Simulation summary

reaction AlH(CH3)2* → AlH(CH3)* + CH3* on Al-terminated γ-TiAl(110) precovered with 17.5 Al per nm², 1.37 nm² of surface per periodic cell | RPBE//rev-vdW-DF2 (remark: the barrier may be far too high, as the top wasn't joined to the reactant; no saddle, as the path falls straight to the products) | energy of the proposed path's top above the separately adsorbed products 0.47 eV | energy of the proposed path's top relative to the gas-phase reactant -0.33 eV
Cl transfer to the surface (SiH3Cl* → SiH3* + Cl*) on the Si-terminated (112) slab of tetragonal WSi2 with a preadsorbed W layer of 18.5 atoms nm⁻², 1.24 nm² of surface per periodic cell | RPBE//rev-vdW-DF2 (remark: an adsorbed state may be short-lived; the layer is metastable; no saddle, as the path falls straight to the products; a reactant or product has no intact minimum) | energy of the proposed path's top above the separately adsorbed products 1.57 eV